DFT results

| Formula | System | Theory | Remark | Result |
|---|---|---|---|---|
| CH3CH2OH(ads) → CH3CHOH(ads) + H(ads) on Ru(0001) with 1.3 nm⁻² of preadsorbed 1,5-cyclooctadiene | 1.59 nm² cell, cod: 1,5-cyclooctadiene | harmonic transition-state theory on r²SCAN+rVV10//rev-vdW-DF2 | the same calculation in rev-vdW-DF2 missed its lab check on clean surfaces' barriers | log10 of the forward rate coefficient in s⁻¹ at 200 °C 5.5; log10 of the forward rate coefficient in s⁻¹ at 300 °C 6.7; log10 of the forward rate coefficient in s⁻¹ at 400 °C 7.5; lg(k_rev/s⁻¹) at 300 °C, site-normalised, unit coverages 4.4 |
| CHCHCCCHCHCCH(a) → CHCCHCHCC(a) + C2H2(a) on the rhodium (100) surface | - | harmonic transition-state theory on rev-vdW-DF2 | this method missed its lab check on barriers | log10 of the forward rate coefficient in s⁻¹ at 200 °C 2.9; log10 of the forward rate coefficient in s⁻¹ at 300 °C 4.8; log10 of the forward rate coefficient in s⁻¹ at 400 °C 6.1; lg(k_rev/s⁻¹) at 300 °C, site-normalised, unit coverages 0.0 |
| reaction Ir(C2H4)(Cp)* → Ir(C2H4)* + (Cp)* on Ir(111) | - | harmonic transition-state theory on r²SCAN+rVV10//rev-vdW-DF2 | the same calculation in rev-vdW-DF2 missed its lab check on barriers; an adsorbate's ring lies on the surface, and has nearly left its metal | log10 of the forward rate coefficient in s⁻¹ at 200 °C 9.2; log10 of the forward rate coefficient in s⁻¹ at 300 °C 9.9; log10 of the forward rate coefficient in s⁻¹ at 400 °C 10.4 |
| reaction HI* + O* → OH* + I* on Al-terminated D023-ZrAl3(110) | - | harmonic transition-state theory on r²SCAN+rVV10//rev-vdW-DF2 | the same calculation in rev-vdW-DF2 missed its lab check on barriers; no saddle was found on the path | log10(k_f/s⁻¹) at 200 °C, per site at unit coverages 11.5; log10(k_f/s⁻¹) at 300 °C, per site at unit coverages 11.9; log10(k_f/s⁻¹) at 400 °C, per site at unit coverages 12.1; lg(k_rev/s⁻¹) at 300 °C, site-normalised, unit coverages -0.5 |
| the reaction AlH(iPr-amd)* → Al(iPr-amd)* + H* on Al-terminated Ni2Al3(10-11) | iPr-amd: N,N'-diisopropylacetamidinate | harmonic transition-state theory on r²SCAN+rVV10//rev-vdW-DF2 | the same calculation in rev-vdW-DF2 missed its lab check on barriers | log10 of the forward rate coefficient in s⁻¹ at 200 °C 6.4; log10 of the forward rate coefficient in s⁻¹ at 300 °C 8.1; log10 of the forward rate coefficient in s⁻¹ at 400 °C 9.4; lg(k_rev/s⁻¹) at 300 °C, site-normalised, unit coverages 11.0 |
| reaction Al(CH3)2* + NiCl2* → Al(CH3)2Cl* + NiCl* on the Al-terminated NiAl(100) surface | - | harmonic transition-state theory on rev-vdW-DF2 | this method missed its lab check on barriers; close to its periodic image, so may depend on the cell's size; further bonds break past the saddle | log10(k_f/s⁻¹) at 200 °C, per site at unit coverages 7.9; log10(k_f/s⁻¹) at 300 °C, per site at unit coverages 8.7; log10(k_f/s⁻¹) at 400 °C, per site at unit coverages 9.3; lg(k_rev/s⁻¹) at 300 °C, site-normalised, unit coverages 9.1 |
| dissociation of adsorbed SiF2CH3 into adsorbed SiFCH3 and F on Mo/Si-terminated tetragonal MoSi2(110) | - | harmonic transition-state theory on optB88-vdW//rev-vdW-DF2 | the same calculation in rev-vdW-DF2 missed its lab check on barriers | log10 of the forward rate coefficient in s⁻¹ at 200 °C 6.2; log10 of the forward rate coefficient in s⁻¹ at 300 °C 7.4; log10 of the forward rate coefficient in s⁻¹ at 400 °C 8.2; lg(k_rev/s⁻¹) at 300 °C, site-normalised, unit coverages 11.7 |
| decomposition of surface-bound MoCl5 to surface-bound MoCl4 and Cl on Mo(321) with 7.2 coadsorbed CH3 per nm² | 1.11 nm² cell | harmonic transition-state theory on rev-vdW-DF2 | this method missed its lab check on clean surfaces' barriers; the layer rearranges into a higher form than its reference, and a lower one may exist; the search may have missed a lower arrangement of the layer; may be too fast, as any rise to the separated fragments isn't counted | log10 of the forward rate coefficient in s⁻¹ at 200 °C 9.4; log10 of the forward rate coefficient in s⁻¹ at 300 °C 9.9; log10 of the forward rate coefficient in s⁻¹ at 400 °C 10.4; log10 γ (reaction probability per gas-phase collision with the surface, no blocking by the layer, 300 °C) 0.0 |